When the recoil ejection of O from the surface of bare α-quartz SiO2(0001), closed by siloxane bridges (single trajectory, topmost O bonded to 2 Si atoms of the slab and given 10.5 eV of kinetic energy along the outward normal, 1.44 nm² supercell, T = 0 K) is calculated with r2SCAN molecular dynamics, the kinetic energy of the oxygen atom's motion normal to the surface at 4.93 fs into the trajectory is 8.46 eV, the kinetic energy of the oxygen atom's motion normal to the surface at 10.93 fs into the trajectory is 4.47 eV, the kinetic energy of the oxygen atom's motion normal to the surface at 20.11 fs into the trajectory is 1.47 eV, the kinetic energy of the oxygen atom's motion normal to the surface at 33.93 fs into the trajectory is 0.67 eV and the kinetic energy of the oxygen atom's motion normal to the surface at 54.65 fs into the trajectory is 0.31 eV.